1. Sr3SnSe4 (space group Pm-3m, No. 221): GGA-PBEsol K_0 47 GPa